Calculated properties

C₁₂H₈O₃S (P-1, triclinic)
functional: r2SCAN+rVV10
second-order elastic constant C44: 7.2 GPa
second-order elastic constant C55: 0.4 GPa
second-order elastic constant C66: 6.2 GPa
second-order elastic constant C14: 1.1 GPa
second-order elastic constant C15: 0.9 GPa
second-order elastic constant C16: 0.8 GPa

CoGeIn₂O₆ (R3, rhombohedral)
functional: r2SCAN+U
second-order elastic constant C15: 3.3 GPa

C₄H₅AgN₄S₂ (P-1, triclinic)
functional: r2SCAN+rVV10
second-order elastic constant C24: 4.8 GPa
second-order elastic constant C25: -3.7 GPa
second-order elastic constant C26: 0.3 GPa
second-order elastic constant C34: -4.0 GPa
second-order elastic constant C35: 0.5 GPa
second-order elastic constant C36: -1.4 GPa

C₁₂H₁₀CuN₂O₆ (Cc, monoclinic)
functional: r2SCAN+rVV10
second-order elastic constant C46: -0.6 GPa

Y-Ru-Sn compound Y₂Ru₂Sn (C2/c, monoclinic)
functional: DFT (r2SCAN)
second-order elastic constant C11: 167 GPa
second-order elastic constant C12: 76.2 GPa
second-order elastic constant C13: 90.3 GPa
second-order elastic constant C22: 145 GPa
second-order elastic constant C23: 80.8 GPa
second-order elastic constant C33: 170 GPa

GaF₃ (gallium fluoride) (Fd-3m, cubic)
functional: DFT (r2SCAN)
second-order elastic constant C11: 119 GPa
second-order elastic constant C12: 45.7 GPa
second-order elastic constant C44: 52.5 GPa

Mn₂S₆Te (C2/m, monoclinic)
functional: r2SCAN+rVV10
second-order elastic constant C46: 18.6 GPa

Mn2RhIr (I4/mmm)
functional: DFT (r2SCAN)
second-order elastic constant C11: 320 GPa
second-order elastic constant C12: 109 GPa
second-order elastic constant C13: 159 GPa
second-order elastic constant C33: 290 GPa
second-order elastic constant C44: 172 GPa
second-order elastic constant C66: 160 GPa

Zr5Ru6Zn (Immm)
functional: DFT (r2SCAN)
second-order elastic constant C44: 74.8 GPa
second-order elastic constant C55: 106 GPa
second-order elastic constant C66: 76.9 GPa

scandium germanide Sc₃Ge₇ (Cmmm, orthorhombic)
functional: DFT (r2SCAN)
second-order elastic constant C11: 163 GPa
second-order elastic constant C12: 49.7 GPa
second-order elastic constant C13: 72.0 GPa
second-order elastic constant C22: 131 GPa
second-order elastic constant C23: 51.6 GPa
second-order elastic constant C33: 143 GPa

barium strontium ruthenium oxide Ba₃SrRu₂O₉ (C2/c, monoclinic)
functional: DFT (r2SCAN)
second-order elastic constant C11: 143 GPa
second-order elastic constant C12: 68.7 GPa
second-order elastic constant C13: 75.3 GPa
second-order elastic constant C22: 158 GPa
second-order elastic constant C23: 71.8 GPa
second-order elastic constant C33: 127 GPa

europium neptunium oxide Eu₆NpO₁₂ (R-3, rhombohedral)
functional: DFT (r2SCAN)
second-order elastic constant C15: 1.0 GPa

Y2Pd4Al5 (Fmmm)
functional: DFT (r2SCAN)
second-order elastic constant C11: 209 GPa
second-order elastic constant C12: 66.5 GPa
second-order elastic constant C13: 78.8 GPa
second-order elastic constant C22: 179 GPa
second-order elastic constant C23: 79.0 GPa
second-order elastic constant C33: 194 GPa

Au₂BaSiTe₄ (I222, orthorhombic)
functional: r2SCAN+rVV10
second-order elastic constant C44: 4.6 GPa
second-order elastic constant C55: 12.9 GPa
second-order elastic constant C66: 17.2 GPa

Ba-Pd-Zn compound Ba₄PdZn₃ (Pmm2, orthorhombic)
functional: DFT (r2SCAN)
second-order elastic constant C44: 10.7 GPa
second-order elastic constant C55: 9.6 GPa
second-order elastic constant C66: 4.2 GPa

Sc6CuIn2 (P-62m)
functional: DFT (r2SCAN)
second-order elastic constant C11: 130 GPa
second-order elastic constant C12: 43.8 GPa
second-order elastic constant C13: 47.1 GPa
second-order elastic constant C33: 107 GPa
second-order elastic constant C44: 50.4 GPa